Calculated properties

Hg8Cd3WTe8S4 (space group Cm) / DFT (r2SCAN) / bulk elastic modulus: 39 GPa
tetragonal Ca4OF6 (space group P42/nmc) / DFT (r2SCAN) / bulk elastic modulus: 86 GPa
InSc2C MAX phase / DFT (r2SCAN) / bulk elastic modulus: 90 GPa
cubic WTi7N8 (space group Fm-3m) / r2SCAN+rVV10 / bulk elastic modulus: 314 GPa